When Ag on the Zn site (Ag_Zn) in wurtzite ZnO (charge +1, spin 1, about Cs symmetry, nucleus: Ag with 4 O at 2.08 to 2.13 Å, part of the defect and with the most spin) is calculated with DD-PBE0 on HSE06 geometries (remark: transition-metal guests' couplings missed their lab check; the orbital term is left out, and may be large), the ¹⁰⁷Ag dipolar hyperfine coupling T (A_∥ = a_iso + 2T) is -4.09 MHz.
When interstitial Ag in alpha-quartz SiO2 (space group P3221) (charge 0, spin 1/2, about C2 symmetry, nucleus: Ag with 4 O at 2.36 to 2.58 Å and 1 Si at 2.46 Å, part of the defect and with the most spin) is calculated with PBEsol on HSE06 geometries (remark: transition-metal guests' couplings missed their lab check; this charge is never the stable one; the orbital term is left out, and may be large), the ¹⁰⁷Ag dipolar hyperfine coupling T (A_∥ = a_iso + 2T) is -4.58 MHz.